ClF3 adsorbed on Ge(100)-(2×1), with one Cl on each dimer atom, coverage 0.78 per nm², intact by r2SCAN+rVV10 (remark: at best metastable, as a reacted form is lower in r2SCAN+rVV10) -> shortest bond from adsorbate Cl to surface Cl 2.71 Å, largest change in Cl-F bond length on adsorption 0.142 Å